Crystal	Symmetry	Case	Method	Remark	Substitution energy [eV]
MnFePd3Ni3	P4mm, tetragonal	substitutional zinc on the manganese site (Zn_Mn), 1 in 4	PET-OMat-S (machine-learned potential)	-	-0.29
CaAg2Sn	Pmmn	Sr substituting for Ca, 1 in 8	r2SCAN meta-GGA	doubtful: it relaxed to a cell whose proportions differ from the given one's by over 8%	0.03
wurtz-stannite Ag2CdSnS4	-	substitutional zinc on the silver site (Zn_Ag), 1 in 8	r2SCAN meta-GGA	-	-0.28
1T-HfTe2	P-3m1	Sn substituting for Te, 1 in 18	rev-vdW-DF2	-	2.05